At the B3LYP-D4/C-PCM level, the transition state in the aqueous cleavage of the Ge-H bond of GeH2(SiH3)-H (a cluster model of SiGe) by acid hydrolysis with H3O⁺ (3 further explicit waters, etchant at 1 mol/L, direct path with no adduct; at this point: Ge-O forms, Ge-H breaks and 2 H transfers) shows an interatomic distance r(Ge-H) for the bond to the departing group of 1.796 Å, an imaginary-mode frequency νi (magnitude) of 725 cm^-1, an internuclear distance of the nascent Ge–O bond of 2.304 Å and an angle between the forming bond and the leaving-group bond of 175 °.
According to B3LYP-D4/C-PCM, the transition state in the aqueous oxidation of the Ge-H bond of GeH2(SiH3)-H (a cluster model of SiGe) by H2SO5 (3 further explicit waters, etchant at 1 mol/L, its parts already together, one-step oxidation; at this point: Ge-O forms, H-O forms, Ge-H breaks, O-O breaks and H transfer) has an interatomic distance r(Ge-H) for the bond to the departing group of 1.631 Å, an imaginary-mode frequency νi (magnitude) of 787 cm^-1, an internuclear distance of the nascent Ge–O bond of 3.014 Å and an angle between the forming bond and the leaving-group bond of 8 °.